Simulation summary

Crystal	Symmetry	Case	Functional	Result
MoTcC2	R-3m	-	r²SCAN	crystal density 8.97 g cm⁻³; energy above the lowest-energy combination of other phases 259 meV atom⁻¹; cohesive energy per atom 6.63 eV/atom; total DOS at the Fermi energy 0.35 per eV per atom
ZnGa2ZrN4	Pmn2_1	non-spin-polarized	r²SCAN	crystal density 5.86 g cm⁻³; cohesive energy per atom 4.81 eV/atom
Cr4SeS5	P1	-	r2SCAN+rVV10	crystal density 4.27 g cm⁻³; energy above the lowest-energy combination of other phases 4 meV atom⁻¹; cohesive energy per atom 4.32 eV/atom
Na8ZnMn2O3F8	Cm	-	r2SCAN+U	crystal density 3.65 g cm⁻³; energy above the lowest-energy combination of other phases 43 meV atom⁻¹